{"formula": "TaNiRuIr", "sg": "Pmmm", "xc": "DFT-r2SCAN", "average QTAIM charge of Ta [e]": 1.56, "average QTAIM charge of Ni [e]": -0.14, "average QTAIM charge of Ru [e]": -0.41, "average QTAIM charge of Ir [e]": -1.01}
{"formula": "Cd2GeP4", "sg": "Pnma", "xc": "DFT-r2SCAN", "average QTAIM charge of Cd [e]": 0.66, "average QTAIM charge of Ge [e]": 0.71, "average QTAIM charge of P [e]": -0.51}
{"formula": "Pu2MnSi2", "sg": "C2/m", "xc": "DFT-r2SCAN", "average QTAIM charge of Pu [e]": 1.05, "average QTAIM charge of Mn [e]": 0.26, "average QTAIM charge of Si [e]": -1.18}
{"formula": "YScB12", "sg": "P4/mmm", "xc": "DFT-r2SCAN", "average QTAIM charge of Y [e]": 1.96, "average QTAIM charge of Sc [e]": 1.74, "average QTAIM charge of B [e]": -0.31}